{"compound": "beta-BaCu4S3", "method": "HSE06", "calculated bandgap energy [eV]": 0.89}
{"compound": "Cd2I3", "space_group": "P-3m1", "method": "HSE06", "calculated bandgap energy [eV]": 2.66}
{"compound": "NiAs-type IrSb", "method": "GGA-PBE", "calculated bandgap energy [eV]": 0.00}
{"compound": "BaAg2SnS4", "space_group": "I222", "measured": "band gap = 1.88 eV (orthorhombic, single crystal)", "method": "HSE06", "calculated bandgap energy [eV]": 1.32}
{"compound": "copper aluminum disulfide (CuAlS2)", "space_group": "Cm", "measured": "CuAlS2 (I-42d): band gap = 3.45 eV", "method": "HSE06+D3", "calculated bandgap energy [eV]": 2.31}
{"compound": "MgNi6Sb", "space_group": "Fm-3m", "method": "r²SCAN", "calculated bandgap energy [eV]": 0.00}
{"compound": "Y3O4I", "space_group": "Cmcm", "method": "DD-r²SCANH with spin-orbit coupling", "calculated bandgap energy [eV]": 6.26}
{"compound": "Ho2 Lu1 Ni2", "space_group": "C2/m", "method": "r²SCAN", "remark": "4f levels left out", "calculated bandgap energy [eV]": 0.00}
{"compound": "Ca2 Cl2 O2", "space_group": "C2/m", "method": "HSE06", "calculated bandgap energy [eV]": 4.93}
{"compound": "Na3MoO4Br", "space_group": "P4/nmm", "method": "an optimally tuned hybrid with spin-orbit coupling", "calculated bandgap energy [eV]": 8.13}
{"compound": "Cs2 Pt3 S4", "space_group": "Fmmm", "method": "HSE06", "calculated bandgap energy [eV]": 2.61}
{"compound": "O2 Rb1 Y1", "space_group": "R-3m", "method": "HSE06", "calculated bandgap energy [eV]": 5.16}
{"compound": "Ba2 Cu1 O3", "space_group": "Immm", "method": "r²SCAN", "calculated bandgap energy [eV]": 0.93}
{"compound": "rock-salt potassium iodide", "measured": "band gap = 6.34 eV (rock salt, mostly low-temperature values)", "method": "DD-RSH-CAM with spin-orbit coupling", "calculated bandgap energy [eV]": 6.39}
{"compound": "MgCu2Ag", "space_group": "Pmmn", "method": "GGA-PBEsol", "calculated bandgap energy [eV]": 0.00}
{"compound": "In1 Pt1 Ti1", "space_group": "F-43m", "method": "HSE06", "calculated bandgap energy [eV]": 0.00}